DFT results

At the DFT-r2SCAN level, hexagonal La₃Ir₂In₃ in #189 shows an electrons per atom (filled shells, In 5s) of 1.2, a band centre from the Fermi level (filled shells, In 5s) of -5.46 eV, an electrons per atom (filled shells, In 5p) of 1.9 and a band centre from the Fermi level (filled shells, In 5p) of -2.26 eV.
According to r²SCAN+rVV10, triclinic Sr(H₂PO₄)₂ in #1 has an electrons per atom (filled shells, H 1s) of 0.4, a band centre from the valence band top (filled shells, H 1s) of -7.34 eV, an electrons per atom (filled shells, P 3p) of 1.1, a band centre from the valence band top (filled shells, P 3p) of -4.97 eV, an electrons per atom (filled shells, O 2p) of 5.0 and a band centre from the valence band top (filled shells, O 2p) of -2.72 eV.
At the r²SCAN+rVV10 level, orthorhombic (H₃O)SO₃F in #62 shows an electrons per atom (filled shells, H 1s) of 0.4, a band centre from the valence band top (filled shells, H 1s) of -8.23 eV, an electrons per atom (filled shells, S 3p) of 1.3, a band centre from the valence band top (filled shells, S 3p) of -6.03 eV, an electrons per atom (filled shells, O 2p) of 4.9 and a band centre from the valence band top (filled shells, O 2p) of -3.31 eV.
At the DFT-r2SCAN level, tetragonal manganese borohydride in #118 shows an electrons per atom (filled shells, Mn 3d) of 5.3, a band centre from the valence band top (filled shells, Mn 3d) of -1.58 eV, an electrons per atom (filled shells, B 2p) of 2.8, a band centre from the valence band top (filled shells, B 2p) of -2.55 eV, an electrons per atom (filled shells, H 1s) of 1.0 and a band centre from the valence band top (filled shells, H 1s) of -3.81 eV.
According to DFT-r2SCAN, orthorhombic TaNbAu₂ in #51 has an electrons per atom (filled shells, Ta 5d) of 4.0, a band centre from the Fermi level (filled shells, Ta 5d) of -2.16 eV, an electrons per atom (filled shells, Nb 4d) of 4.3, a band centre from the Fermi level (filled shells, Nb 4d) of -2.13 eV, an electrons per atom (filled shells, Au 5d) of 9.6 and a band centre from the Fermi level (filled shells, Au 5d) of -5.01 eV.
At the DFT-r2SCAN level, trigonal YMgGaGe₂ in #156 shows an electrons per atom (filled shells, Y 4d) of 2.0, a band centre from the Fermi level (filled shells, Y 4d) of -2.97 eV, an electrons per atom (filled shells, Ga 4s) of 1.1, a band centre from the Fermi level (filled shells, Ga 4s) of -7.35 eV, an electrons per atom (filled shells, Ga 4p) of 2.1 and a band centre from the Fermi level (filled shells, Ga 4p) of -4.42 eV.
According to DFT-r2SCAN, monoclinic Ti₃Co₂Si₄ in #12 has an electrons per atom (filled shells, Ti 3d) of 3.0, a band centre from the Fermi level (filled shells, Ti 3d) of -2.23 eV, an electrons per atom (filled shells, Co 3d) of 8.0, a band centre from the Fermi level (filled shells, Co 3d) of -2.44 eV, an electrons per atom (filled shells, Si 3p) of 3.1 and a band centre from the Fermi level (filled shells, Si 3p) of -4.17 eV.
According to DFT-r2SCAN, monoclinic BiGa₂Al(BO₃)₄ in #5 has an electrons per atom (filled shells, O 2p) of 5.0 and a band centre from the valence band top (filled shells, O 2p) of -3.41 eV.
At the DFT-r2SCAN level, Ti5Mn4Ru in P4/mmm shows an electrons per atom (filled shells, Ti 3d) of 2.9, a band centre from the Fermi level (filled shells, Ti 3d) of -1.86 eV, an electrons per atom (filled shells, Mn 3d) of 5.9, a band centre from the Fermi level (filled shells, Mn 3d) of -1.91 eV, an electrons per atom (filled shells, Ru 4d) of 7.4 and a band centre from the Fermi level (filled shells, Ru 4d) of -2.80 eV.
At the r²SCAN+rVV10 level, monoclinic CsLiCeSe₃ in #11 shows an electrons per atom (filled shells, Cs 5p) of 6.0, a band centre from the valence band top (filled shells, Cs 5p) of -7.59 eV, an electrons per atom (filled shells, Ce 5d) of 2.1, an electrons per atom (filled shells, Ce 4f) of 1.0, a band centre from the valence band top (filled shells, Ce 4f) of -0.57 eV and an electrons per atom (filled shells, Se 4p) of 4.7.
According to DFT-r2SCAN, monoclinic Ba₃Sr₂Ca₄ in #12 has an electrons per atom (filled shells, Ba 5p) of 6.0 and a band centre from the Fermi level (filled shells, Ba 5p) of -14.59 eV.
At the DFT-r2SCAN level, rhombohedral LaY₂Co₉ in #166 shows an electrons per atom (filled shells, La 5d) of 2.6, a band centre from the Fermi level (filled shells, La 5d) of -2.86 eV, an electrons per atom (filled shells, La 4f) of 0.2, a band centre from the Fermi level (filled shells, La 4f) of -1.86 eV, an electrons per atom (filled shells, Y 4d) of 2.3 and a band centre from the Fermi level (filled shells, Y 4d) of -2.41 eV.
At the DFT-r2SCAN level, monoclinic La₃Au₈Sn₃ in #12 shows an electrons per atom (filled shells, Sn 5s) of 1.5, a band centre from the Fermi level (filled shells, Sn 5s) of -7.74 eV, an electrons per atom (filled shells, Sn 5p) of 3.0 and a band centre from the Fermi level (filled shells, Sn 5p) of -3.23 eV.
At the r²SCAN+rVV10 level, C16H6S6 in P21/c shows an electrons per atom (filled shells, C 2p) of 3.1, an electrons per atom (filled shells, H 1s) of 0.7, a band centre from the valence band top (filled shells, H 1s) of -7.26 eV, an electrons per atom (filled shells, S 3p) of 3.9 and a band centre from the valence band top (filled shells, S 3p) of -4.38 eV.
According to r²SCAN+rVV10, C14H11BrClNO in P-1 has an electrons per atom (filled shells, C 2p) of 2.8, a band centre from the valence band top (filled shells, C 2p) of -5.10 eV, an electrons per atom (filled shells, H 1s) of 0.7, a band centre from the valence band top (filled shells, H 1s) of -5.96 eV, an electrons per atom (filled shells, O 2p) of 4.6 and a band centre from the valence band top (filled shells, O 2p) of -5.04 eV.
At the DFT-r2SCAN level, NaTlHfF6 in P-31c shows an electrons per atom (filled shells, Tl 6s) of 1.9, a band centre from the valence band top (filled shells, Tl 6s) of -1.25 eV, an electrons per atom (filled shells, Tl 6p) of 0.3, a band centre from the valence band top (filled shells, Tl 6p) of -2.99 eV, an electrons per atom (filled shells, Hf 5d) of 1.5 and a band centre from the valence band top (filled shells, Hf 5d) of -3.64 eV.